Formula; Case; Functional; d(Fe–N_ring) [Å]; Bond length R(Fe–OH) [Å]; Shortest Fe–OH2 bond length [Å]; Maximum Fe–O distance to coordinated water [Å]
[Fe(C₂H₃N₃)(OH)(H₂O)₄]²⁺(aq); "octahedral, sextet, ligand bound by 1 ring N, protonated at ring N; ligand, in any protonation state: 1,2,3-triazole"; B3LYP-D4/C-PCM with no outer waters; 2.121; 1.826; 2.094; 2.162
[Fe(C₃H₄N₂)(OH)(H₂O)₄]²⁺(aq); "octahedral, sextet, ligand bound by 1 ring N, protonated at ring N; ligand, in any protonation state: pyrazole"; B3LYP-D4/C-PCM with no outer waters; 2.068; 1.834; 2.103; 2.192